adsorbed cyclo-CCHCH2CHCHCHCHCH on the (111) surface of copper by r²SCAN+rVV10//rev-vdW-DF2 (remark: the same calculation in rev-vdW-DF2 missed its lab check) -> ΔE_form (ref. CH4(g) and H2(g)) 10.38 eV
an O vacancy near the interface of amorphous HfO2 on amorphous In2O3, 5.3 Å into the amorphous In2O3 from interface 2, at a site bonded to 4 In, Fermi level at the VBM of amorphous In2O3, against O2 molecules by HSE06 hybrid DFT (remark: one site in one model; the defect moves or rebonds away from this site; not converged with the cell's size; a lower structure may be missing; not checked against measurements) -> defect formation energy in charge state +2 -3.16 eV
SiN adsorbed on δ-Ni2Si(100) (b < a < c setting) with Ni termination by r²SCAN+rVV10//rev-vdW-DF2 (remark: the same calculation in rev-vdW-DF2 missed its lab check) -> ΔEf (vs. NH3(g), SiH4(g), H2(g)) -0.10 eV
an interstitial N2 molecule in amorphous In-Ga oxide (In:Ga = 1:2), at a site beside a void where it rests at charge 0 as an N2 molecule, with N bonded to no metal, and N bonded to no metal, Fermi level at the conduction band minimum, against N2 gas by HSE06 (relaxed in HSE06) (remark: a learned potential made the glass; not checked against measurements; without dispersion; one site in one model) -> formation energy in charge state 0 2.46 eV
BN adsorbate on Ir(211) by r²SCAN+rVV10//rev-vdW-DF2 (remark: the same calculation in rev-vdW-DF2 missed its lab check) -> ΔEf (vs. BH3(g), NH3(g), H2(g)) -2.10 eV
chlorine substituting for oxygen in amorphous InGaZnO4 with a low density of 5.24 g/cm³, at an O site originally bonded to Ga at 1.82 Å, Zn at 1.90 Å, In at 2.11 Å, Fermi level at the conduction band minimum, against ½Cl2 and ½O2 by DD-PBE0 (remark: a learned potential made the glass; not checked against measurements; one site in one model; the ion has left its site, so it's more like an interstitial near a neutral vacancy) -> formation energy in charge state -1 1.67 eV
CH3N(C)CH3 adsorbate on Rh(111) by RPBE//rev-vdW-DF2 (remark: the same calculation in rev-vdW-DF2 missed its lab check) -> ΔEf (vs. CH4(g), NH3(g), H2(g)) 3.29 eV
oxygen interstitial in a-Ga2O3, at a site where it rests at charge 0 as a peroxide ion, with O bonded to Ga at 2.07 Å, Ga at 2.08 Å, and O bonded to Ga at 1.92 Å, Ga at 1.96 Å, Fermi level at the conduction band minimum, against ½O2 by DD-PBE0 (remark: a learned potential made the glass; not checked against measurements, and a related check on crystals missed; a single hole may be bound too weakly; one site in one model) -> formation energy in charge state -1 -0.97 eV